Calculated properties

| Formula | Space group | System | Theory | Result |
|---|---|---|---|---|
| ordered Mg₀.₈Zn₀.₂O | #12 | - | revPBE+U | calculated bandgap energy 4.08 eV |
| ordered LuAl₀.₅Ga₀.₅B₄ | #38 | - | SevenNet-l3i5 (machine-learned potential) | ΔE_f -0.42 eV atom⁻¹ |
| ordered Hf₀.₇₅Zr₀.₂₅SSe | #6 | two-dimensional crystal, 2 layers thick | PBE+D3(BJ) | cleavage energy 0.43 J m-2 |
| Y₂BiO₂ | #139 | (101) slab, 3.7 Å thick layer | r2SCAN | surface formation energy 0.90 J m-2 |